Computed values

Within ωB97M-V//ωB97X-D3(BJ), gaseous AuCl(PMe3) (name: chloro(trimethylphosphine)gold) (remark: the ion is at best metastable) is found to have an Au 6s character of the added electron's orbital in the dissociated anion of 66 %, a Cl 3p character of the added electron's orbital in the dissociated anion of 17 %, a contribution from outside the free atoms' occupied shells to the added electron's orbital in the fragmented anion of 10 % and an RMS radius of the excess-electron orbital in the fragmented anion of 2.1 Å.